Compound; Case; Functional; Remark; Quadrupole coupling constant C_Q of ¹¹⁵In [MHz]; η (EFG)
amorphous In-Ga-Zn-O (In:Ga:Zn = 2:1:3); "In atom (bonded to 5 O; to 6 O without the defect; 3.37 Å from the defect) at interstitial H (charge -1; as H on metal; nearest metals Zn at 1.7 Å, Zn at 1.7 Å, Zn at 2.6 Å, Zn at 2.7 Å and Zn at 3.0 Å)"; r²SCAN; "such values missed their lab check, which had only other elements; a learned potential made the glass; usually not the lowest form at this charge; includes a lasting rearrangement of the glass"; 218; 0.61